With PBEsol on rescaled r²SCAN geometries, we obtain for an additional N atom in a-MoN (single cell, lowest-energy site, Mo neighbors at 1.92, 1.93 and 2.26 Å, no ZPE) (remark: not checked against measurements; a most stable site has a host atom moved to another place, and a lower one may have been missed; a learned potential made the glass) a solution energy at the most stable site (per atom, from N2 gas) of -0.94 eV.
With PBEsol on rescaled r²SCAN geometries, we obtain for an additional O atom in a-Al<sub>60</sub>Ti<sub>40</sub> (average over simulation cells, zero-point energy not included) (remark: not checked against measurements; a learned potential made the glass) a solution energy at the most stable site (per atom, from triplet O2 gas) of -4.84 eV.
With RPBE on rescaled r²SCAN geometries, we obtain for an additional H atom in a-Ti<sub>37</sub>Al<sub>27</sub>C<sub>36</sub> (single cell, lowest-energy site, Ti neighbors at 1.83, 1.94 and 1.99 Å, no ZPE) (remark: not checked against measurements; a learned potential made the glass) a solution energy at the most stable site (per atom, from H2 gas) of -0.40 eV.
With RPBE on rescaled r²SCAN geometries, we obtain for an additional C atom in a-Ti<sub>42</sub>Si<sub>8</sub>N<sub>50</sub> (energetically most favourable site in one cell, with silicon neighbours 1.89, 1.91, 1.93 and 1.94 Å away, ZPVE omitted) (remark: not checked against measurements; a site's energy may be too low, if the glass itself settled; a learned potential made the glass) a solution energy at the most stable site (per atom, from diamond) of 0.08 eV.
With PBEsol on rescaled r²SCAN geometries, we obtain for an extra H atom in amorphous Ta50N32O18 (in one cell, at the most stable site, with nearby atoms Ta 1.94, Ta 1.97, O 2.28 Å away, without zero-point energy) (remark: not checked against measurements; a learned potential made the glass) a solution energy at the most stable site (per atom, from H2 gas) of -0.54 eV.
Calculations on an extra O atom in amorphous Ti37Al27C36 (in one cell, at the most stable site, with nearby atoms Al 1.78, Al 1.79, Ti 1.99 Å away, without zero-point energy) with PBEsol on rescaled r²SCAN geometries (remark: not checked against measurements; a learned potential made the glass) yield a solution energy at the most stable site (per atom, from triplet O2 gas) of -4.13 eV.
Calculations on an additional H atom in a-WSi<sub>2</sub> (in one cell, at the most stable site, with nearby atoms W 1.84, W 1.92, Si 2.27 Å away, without zero-point energy) with PBEsol on rescaled r²SCAN geometries (remark: not checked against measurements; a cell of the glass isn't fully settled; a learned potential made the glass) yield a solution energy at the most stable site (per atom, from H2 gas) of -0.09 eV.
With PBEsol on rescaled r²SCAN geometries, we obtain for an additional N atom in a-TiSi (in one cell, at the most stable site, with nearby atoms Si 1.85, Ti 2.08, Ti 2.09, Ti 2.10, Ti 2.14, Ti 2.16 Å away, without zero-point energy) (remark: not checked against measurements; a learned potential made the glass) a solution energy at the most stable site (per atom, from N2 gas) of -2.65 eV.
Calculations on an additional O atom in a-W<sub>2</sub>C (in one cell, at the most stable site, with nearby atoms W 2.12, W 2.17, W 2.18, W 2.18, W 2.23 Å away, without zero-point energy) with r2SCAN meta-GGA (remark: not checked against measurements; a learned potential made the glass) yield a solution energy at the most stable site (per atom, from triplet O2 gas) of -2.43 eV.
With PBEsol on rescaled r²SCAN geometries, we obtain for an additional O atom in a-Ir<sub>45</sub>Ta<sub>55</sub> (energetically most favourable site in one cell, with tantalum neighbours 2.00, 2.04, 2.06 and 2.10 Å away, ZPVE omitted) (remark: not checked against measurements; a site's energy may be too low, if the glass itself settled; a learned potential made the glass) a solution energy at the most stable site (per atom, from triplet O2 gas) of -3.45 eV.
With PBEsol on rescaled r²SCAN geometries, we obtain for an extra F atom in amorphous TiSi (mean over cells, without zero-point energy) (remark: not checked against measurements; a site's energy may be too low, if the glass itself settled; a most stable site has a host atom moved to another place, and a lower one may have been missed; a learned potential made the glass) a solution energy at the most stable site (per atom, from F2 gas) of -2.98 eV.
With r2SCAN meta-GGA, we obtain for an additional F atom in a-TaN (single cell, lowest-energy site, Ta neighbors at 2.11, 2.12 and 2.49 Å, no ZPE) (remark: not checked against measurements; a learned potential made the glass) a solution energy at the most stable site (per atom, from F2 gas) of -4.12 eV.
With PBEsol on rescaled r²SCAN geometries, we obtain for an additional H atom in a-MoN (single cell, lowest-energy site, Mo neighbors at 1.84, 1.94 and 2.24 Å, no ZPE) (remark: not checked against measurements; a learned potential made the glass) a solution energy at the most stable site (per atom, from H2 gas) of -0.39 eV.
Calculations on an extra H atom in amorphous Ta2N (mean over cells, without zero-point energy) with r2SCAN meta-GGA (remark: not checked against measurements; a learned potential made the glass) yield a solution energy at the most stable site (per atom, from H2 gas) of -0.62 eV.
With RPBE on rescaled r²SCAN geometries, we obtain for an additional H atom in a-TiSi (average over simulation cells, zero-point energy not included) (remark: not checked against measurements; a learned potential made the glass) a solution energy at the most stable site (per atom, from H2 gas) of -0.31 eV.
Calculations on an additional C atom in a-TaN (average over simulation cells, zero-point energy not included) with RPBE on rescaled r²SCAN geometries (remark: not checked against measurements; a most stable site has a host atom moved to another place, and a lower one may have been missed; a learned potential made the glass) yield a solution energy at the most stable site (per atom, from diamond) of -0.44 eV.
Calculations on an additional O atom in a-Ti<sub>42</sub>Si<sub>8</sub>N<sub>50</sub> (in one cell, at the most stable site, with nearby atoms Si 1.66, Ti 1.91, Ti 2.32 Å away, without zero-point energy) with r2SCAN meta-GGA (remark: not checked against measurements; a learned potential made the glass) yield a solution energy at the most stable site (per atom, from triplet O2 gas) of -4.62 eV.
With RPBE on rescaled r²SCAN geometries, we obtain for an additional O atom in a-Ti<sub>35</sub>Al<sub>15</sub>N<sub>50</sub> (in one cell, at the most stable site, with nearby atoms Al 1.80, Al 1.89, Al 1.92, Ti 2.23 Å away, without zero-point energy) (remark: not checked against measurements; a learned potential made the glass) a solution energy at the most stable site (per atom, from triplet O2 gas) of -4.52 eV.
With r2SCAN meta-GGA, we obtain for an additional N atom in a-WN (energetically most favourable site in one cell, with tungsten neighbours 2.00, 2.05, 2.06 and 2.15 Å away, ZPVE omitted) (remark: not checked against measurements; a learned potential made the glass) a solution energy at the most stable site (per atom, from N2 gas) of -0.57 eV.
With PBEsol on rescaled r²SCAN geometries, we obtain for an additional O atom in a-TaC (single cell, lowest-energy site, Ta neighbors at 1.98, 2.12 and 2.25 Å, no ZPE) (remark: not checked against measurements; the glass itself settled at a site, which makes this unsure; a most stable site has a host atom moved to another place, and a lower one may have been missed; a learned potential made the glass) a solution energy at the most stable site (per atom, from triplet O2 gas) of -4.14 eV.
With RPBE on rescaled r²SCAN geometries, we obtain for an additional N atom in a-Ta<sub>4</sub>N<sub>5</sub> (average over simulation cells, zero-point energy not included) (remark: not checked against measurements; the glass itself settled at a site, which makes this unsure; a most stable site has a host atom moved to another place, and a lower one may have been missed; a learned potential made the glass) a solution energy at the most stable site (per atom, from N2 gas) of -1.21 eV.
Calculations on an additional F atom in a-Ti<sub>35</sub>Si<sub>22</sub>N<sub>43</sub> (in one cell, at the most stable site, with nearby atoms Ti 2.01, Ti 2.02, Si 2.32 Å away, without zero-point energy) with RPBE on rescaled r²SCAN geometries (remark: not checked against measurements; the glass itself settled at a site, which makes this unsure; a learned potential made the glass) yield a solution energy at the most stable site (per atom, from F2 gas) of -3.54 eV.
Calculations on an extra F atom in amorphous WN (mean over cells, without zero-point energy) with PBEsol on rescaled r²SCAN geometries (remark: not checked against measurements; a cell of the glass isn't fully settled; a learned potential made the glass) yield a solution energy at the most stable site (per atom, from F2 gas) of -2.52 eV.
With PBEsol on rescaled r²SCAN geometries, we obtain for an additional N atom in a-Ti<sub>37</sub>Al<sub>27</sub>C<sub>36</sub> (in one cell, at the most stable site, with nearby atoms Al 1.93, Ti 2.08, Ti 2.10, Ti 2.17, Ti 2.24, Ti 2.25 Å away, without zero-point energy) (remark: not checked against measurements; a learned potential made the glass) a solution energy at the most stable site (per atom, from N2 gas) of -2.46 eV.